Computed values

chalcopyrite copper indium sulfide (I-42d) by DFT (PBEsol) => lattice constant a 5.485 Å, lattice constant c 11.05 Å, density 4.843 g/cm³, mean distance to the nearest neighbour 2.335 Å [experiment: a = 5.52, c = 11.06 Å (chalcopyrite), density 4.74 g/cm³ (roquesite, X-ray density)]